Computed values

Calculations on LaYO2BrI in #44 with HSE06+D3(BJ) yield an incompressibility of 42 GPa. Calculations on rhombohedral barium titanate (uniaxial [11-20] strain of +2.25%) with optB88-vdW yield a calculated Eg (direct) of 2.863 eV. As measured, unstrained BaTiO3 (tetragonal, P4mm) has a smallest direct gap of 3.05 eV (single crystal, 298 K, from k^2 extrapolation, optical absorption edge).